Simulation summary

Formula & System & Theory & Remark & Result \\
\hline
initially clean Mo(100) with 1.3 Cl atoms added per nm² & recoil ejection of MoCl from the surface, kick along the outward normal to the group MoCl as a whole with ligands that it shared with its neighbours, which has 9 Mo-Mo and 1 Cl-Mo bonds to the surface and whose Mo lies 2.11 Å below the highest atom, 0.79 nm² cell at 0 K & r2SCAN+rVV10 on r2SCAN geometries & the same calculation in r2SCAN missed its lab check on differences between elements' cohesive energies & energy cost of removing a neutral MoCl group with both fragment and surface held rigid 8.04 eV \\
diamond-cubic Ge & (C$_{\mathrm{Ge}}$–v$_{\mathrm{Ge}}$) defect complex, at the measured lattice, charge -2, spin 1, about Cs symmetry, nucleus: C with 3 Ge at 1.99 to 2.00 Å, part of the defect and with the most spin & PBEsol on HSE06 geometries & - & isotropic ¹³C hyperfine coupling constant 21.7 MHz; ¹³C anisotropic hyperfine parameter b (A∥ = a + 2b) 14.4 MHz; Voronoi spin population of the atom 0.345 electrons \\
P dopant at the coincidence-site-lattice interface between Ir(111) and two stacked graphene sheets & one solute atom in 0.83 nm², cells matched 13:16 at the surfaces, in-plane twist 13.9°, graphene strains -0.5% and -0.5% & rev-vdW-DF2 & the same calculation in r2SCAN missed its lab check; an idealized interface, with no sites tried inside the graphene & ΔW$_{sep}$ per solute atom (Rice-Wang), solute on the Ir fracture surface, negative for embrittlement -1.11 eV \\
amorphous SiO$_2$ surface with 4.1 OH groups per square nanometer & reaction (O)2Si(SiCl3)Cl* + H2O → (O)2Si(SiCl3)(OH)* + HCl (co-reactant's ligand exchange; following O-H* + Si2Cl6 → O-Si(SiCl3)Cl2* + HCl and then O-H* + O-Si(SiCl3)Cl2* → (O)2Si(SiCl3)Cl* + HCl; the grafted Si is bonded to two O of the surface; SiCl3 = trichlorosilyl), slab area 1.45 nm² per cell & transition-state theory on HSE06-D3(BJ)//r2SCAN+rVV10 with a ωB97M-V cluster correction & r2SCAN+rVV10 missed its lab check on barriers; a higher saddle may lie on the way; one patch of a glass that a learned potential made & base-10 logarithm of the forward reaction rate constant (s⁻¹) from the adsorbed complex at 300 °C 4.5; base-10 logarithm of the forward reaction rate constant (s⁻¹) from the adsorbed complex at 400 °C 5.5 \\